DFT results

CuAu-I ordered As2GaIn, H(i)-S(As) complex, ordered alloy, lowest-energy configuration for each charge state
functional: r2SCAN meta-GGA
remark: the pair may not be bound; not checked against measurements
trace of the relaxation volume tensor for q = +2, EF at the VBM: 15.1 Å3
relaxation volume in charge state +2 with the Fermi level at the conduction band minimum: 45.8 Å3
rate of change of the formation energy with equibiaxial tensile strain in (001), charge +2, Fermi level at the top of the valence band: -143 meV/%
min. dE_f/dε over orientations (uniaxial stress ∥ [100], tetragonal cell, tensile ε > 0, q = +2, EF = E_VBM): -95 meV/%
max. dE_f/dε over orientations (uniaxial stress ∥ [100], tetragonal cell, tensile ε > 0, q = +2, EF = E_VBM): -46 meV/%